When HfO<sub>2</sub>/Ge(001) interface with a nearby oxygen vacancy (1.2 Å into the amorphous HfO2 from interface 1, the upper (001) face of Ge against HfO2, total charge +1, reaction: H in the O vacancy → the vacancy + H on a nearby anion) is calculated with r2SCAN meta-GGA (remark: one path at one site in one model; the products have a lower arrangement; not checked against measurements), the back-reaction barrier, E<sub>b</sub>,rev is 0.41 eV and the energy of the final state relative to the initial state is -0.09 eV.
We ran rev-vdW-DF2//r2SCAN+rVV10 on the etch step *InCl2 + HCl(g) → *InCl2-Cl + H (on 1 O) (HCl splitting its H-Cl bond; once the site has reacted with 2 HCl) on bare (111) surface of cubic bixbyite In<sub>2</sub>O<sub>3</sub> (1.78 nm² cell) (remark: not checked against measurements; other bonds change too; the product isn't quite the equation's; the reference surface relaxed to a lower form) and found that its back-reaction barrier is 0.66 eV.
We ran HSE06-D3(BJ)//r2SCAN+rVV10 on the reaction Al (second layer) + Si (top layer) → Al (top layer) + Si (second layer) (direct exchange between the top two layers; the two bonded atoms swap places directly, with no adatom or vacancy to help) on clean strained Si(001)-(2×1), ε<sub>∥</sub> = −3.0% (2.22 nm² cell) (remark: not checked against measurements; its electronic state is in doubt; the reference surface relaxed to a lower form) and found that its reverse activation barrier, largest minimum-to-saddle rise is 1.67 eV.
We ran HSE06-D3(BJ)//r2SCAN+rVV10 on the etch step (*O)SiF3 + HF(g) + HF(g) → *OH + HF(g) + SiF4(g) (HF breaking the last Si-O back bond, with a second HF as the proton's relay; once the site has reacted with 2 HF) on α-cristobalite SiO<sub>2</sub>(101) with 4.9 Q3 silanols per nm² (1.63 nm² cell) (remark: r2SCAN+rVV10 missed its lab check on barriers; a higher saddle may lie on the way; the saddle covers only a later part of the step; the saddle covers only part of the step) and found that its reverse barrier from the adsorbed products is 1.10 eV.
When the etch step *Hf + *OH + HF(g) → *Hf-F + H2O(g) (HF turning OH into H2O) on aminated monoclinic HfO<sub>2</sub>(001) with bridging NH<sub>2</sub> and OH densities of 3.8 and 3.8 nm⁻² (1.06 nm² cell) is calculated with r2SCAN+rVV10 (remark: not checked against measurements; other bonds change too; the path doesn't form the gaseous product; the surface is metastable, as it has a lower form), the reverse barrier from the adsorbed products is 0.31 eV.
We ran RPBE on an O vacancy near the interface of SiO<sub>2</sub> on strain-relaxed Si<sub>0.25</sub>Ge<sub>0.75</sub>(001) (1.4 Å into the amorphous SiO2 from interface 1, total charge 0, reaction: Si-Si + H2 → Si-H + H-Si) (remark: one path at one site in one model; the products have a lower arrangement; not checked against measurements) and found that its back-reaction barrier, E<sub>b</sub>,rev is 1.74 eV.
We ran RPBE//r2SCAN+rVV10 on the etch step CCl4(g) → CCl3 (on 2 Al) + Cl (on 1 Al), where the CCl3 is held only through its Cl, with no bond from its C to the surface (CCl4 breaking its C-Cl bond) on clean AlN(10-10) surface (0.93 nm² cell) (remark: not checked against measurements; a far lower form of the product probably exists) and found that its back-reaction barrier is 0.23 eV.
We ran RPBE//r2SCAN+rVV10 on the etch step *Ga + *NH2 + HCl(g) → *Ga-Cl + NH3(g) (HCl turning NH2 into NH3) on GaN(0001) surface with 3/4 ML NH<sub>2</sub> and 1/4 ML NH<sub>3</sub> atop the surface Ga atoms (1.05 nm² cell) (remark: not checked against measurements; a higher saddle may lie on the way; the polar slab has an unscreened field; the saddle covers only a later part of the step; the saddle covers only part of the step; the saddle may be that of another motion) and found that its reverse barrier from the adsorbed products is 1.15 eV.